DFT results

crystal; space group; case; functional; remark; hole effective mass (harmonic mean over directions) [m₀]
ordered NaCl0.6I0.4; No. 12; (001) biaxial strain, ε = -1%; PBE; doubtful; 1.091